- MnRu2 (Cmcm): DFT-PBEsol formation enthalpy 0.0 eV per atom
- CaCo2P2 (I4/mmm): DFT-r2SCAN formation enthalpy -0.9 eV per atom
- YCoTiI7 (P-1): r2SCAN+U+rVV10 formation enthalpy -1.0 eV per atom
- ZnFeInO4 (P4122): r2SCAN+U formation enthalpy -1.7 eV per atom